KB3S5 (No. 1), gap: G0W0, wavelength: 589, thickness: 500; r²SCAN+rVV10 with independent particles and G0W0's gap, where absorption reaches 1 per μm; threshold energy hν for an absorption coefficient of 1 per micron: 4.38 eV